DFT results

Within r²SCAN, a film of crystalline IrRu on a-Al<sub>2</sub>O<sub>3</sub>, with 7 interfacial O atoms per nm² (remark: a learned potential made the glass; this method failed its lab check) is found to have an effective work function of 6.327 eV. Within r²SCAN+rVV10 with HSE06 band edges, Fm-3m PbSe(100) on Fm-3m CoO(100) is found to have a valence offset (film less substrate) of 0.59 eV. Within r²SCAN+rVV10 with HSE06 band edges, the I-42m Cu<sub>2</sub>ZnGeSe<sub>4</sub> (001)/I-42m Ag<sub>2</sub>ZnSnS<sub>4</sub> (001) heterojunction is found to have a valence offset (film less substrate) of 0.75 eV and a conduction offset (film less substrate) of 0.22 eV. Cmcm CrB(021) on P63/mmc WS2(0001) was studied in r²SCAN+rVV10, where its shortest distance across equals 2.21 Å and its interface dipole equals 0.15 eV.